Computed values

* monoclinic HfO2 (P2_1/c, monoclinic), Gd substitutional on Hf (Gd_Hf): hybrid DFT (HSE06) (remark: not checked against measurements) most positive thermodynamically stable charge state 1 e, lower limit of the stable charge states -1 e
* dissociative electron capture by gaseous MnOBr2 to give MnOBr⁻ and atomic bromine: B2GP-PLYP-D3(BJ)//ωB97X-D3(BJ) (remark: not checked against measurements; spin-contaminated) thermodynamic threshold energy at 0 K -1.13 eV
* the reactant complex of the gas-phase reaction Ru(chd)(CO)2 + cyclo[NHSiH2NHSiH2] → RuH(cyclo[NSiH2NHSiH2])(chd)(CO)2, singlet; second reactant: a molecular model of a silazane ring of two Si; surface modeled: silicon nitride; chd: 1,3-cyclohexadiene: PW6B95-D3(BJ)//ωB97X-D3(BJ) (remark: not checked against measurements; a structure keeps a stray imaginary mode) relative enthalpy at 298 K (vs. separated reactants) -116.5 kJ/mol
* transition state of the first step of aqueous silicon–nitrogen bond cleavage by H2SO4 in the silicon nitride model compound Si(OH)3–NH2, 3 further explicit waters, etchant at 1 mol/L, its parts already together, associative path; at this point: Si-O forms and H transfer: B3LYP-D4/C-PCM Si-N bond distance (bond to the leaving group) 1.872 Å, abs(ν_imag) 118 cm⁻¹, internuclear distance of the nascent Si–O bond 2.254 Å, entering group–reaction centre–leaving group angle 177 degrees
* initially clean Cu(111) after adsorption of 1.5 I atoms per nm², removal of one surface atom as CuI(g), simulation cell with a 0.66 nm² cross-section parallel to the surface: RPBE//r2SCAN+rVV10 (remark: not checked against measurements; an upper bound) ΔE_removal at the most favorable site found, with any ligands drawn from the surface 3.08 eV
* GaN (gallium nitride), Na substitutional on Ga (Na_Ga), charge -2, atom: N with 3 Ga at 1.86 to 1.87 Å and 1 Na at 2.20 Å, 2.2 Å from the defect: r2SCAN ΔSCF (remark: such values missed their lab check) ΔE_B(N 1s) relative to the perfect crystal -1.91 eV, N 1s initial-state CLS vs. defect-free bulk -2.04 eV, final-state relaxation contribution to the N 1s BE shift from the perfect-lattice value 0.13 eV
* reaction SiBr* + H* → HBr* + Si* on Si-terminated hexagonal MoSi2(10-11): optB88-vdW//rev-vdW-DF2 (remark: the same calculation in rev-vdW-DF2 missed its lab check) activation barrier from reactants adsorbed at infinite separation 1.79 eV
* alpha-quartz SiO2, pair made of an As substitutional on Si and a C substitutional on O (As_Si–C_O), charge 0, spin 1/2, about C1 symmetry, nucleus: Si with 4 O at 1.60 to 1.64 Å, 2.81 Å from the atom with the most spin: hybrid DFT (HSE06) (remark: the isotropic part lacks core polarization) ²⁹Si Fermi contact term -46.3 MHz, anisotropic HF interaction constant b for ²⁹Si (defined by A∥ = a + 2b) -3.56 MHz